DFT results

[PET-OMAD-S (machine-learned potential)] LaBiO2I2 (P4mm): lowest optical phonon frequency at Γ (imaginary shown as negative) = 35.49 cm-1
[HSE06] Pb3MgSe2Te2 (R3m): lowest optical phonon frequency at Γ (imaginary shown as negative) = 36.05 cm-1
[HSE06] BaNi2As2 (P-3m1): lowest optical phonon frequency at Γ (imaginary shown as negative) = 91.92 cm-1
[rVV10] PtPdS4 (P2_1/c), in the PtPdSe4 lattice: lowest optical phonon frequency at Γ (imaginary shown as negative) = 16.68 cm-1